Calculated properties

bare C54-TiSi2(001), recoil ejection of Si from the surface, kick along the outward normal to the Si atom, which has 4 Si-Ti and 3 Si-Si bonds to the surface and is outermost, 1.57 nm² cell at 0 K, one trajectory after a recoil of 5.949 eV by r²SCAN molecular dynamics -> magnetisation integrated within the Si's atomic spheres at t = 80.44 fs 0.55 μ_B, magnetisation integrated within the Si's atomic spheres at t = 107.01 fs 0.58 μ_B, magnetisation integrated within the Si's atomic spheres at t = 138.81 fs 0.59 μ_B
β-Si3N4 (10-10), starting from the bare surface, with 3 O in place of 2 N at 0.8 per nm², recoil ejection of Si from the surface, single MD trajectory, 22.26 eV outward normal recoil of Si (3 Si-N, 1 Si-O surface bonds, depth 2.20 Å below the top atom), cell area 1.32 nm², 0 K by r²SCAN molecular dynamics -> magnetisation integrated within the Si's atomic spheres at t = 4.44 fs 0.00 μ_B, magnetisation integrated within the Si's atomic spheres at t = 9.16 fs 0.16 μ_B, magnetisation integrated within the Si's atomic spheres at t = 13.32 fs 0.29 μ_B, magnetisation integrated within the Si's atomic spheres at t = 18.73 fs 0.03 μ_B, magnetisation integrated within the Si's atomic spheres at t = 23.74 fs 0.00 μ_B, magnetisation integrated within the Si's atomic spheres at t = 30.65 fs 0.00 μ_B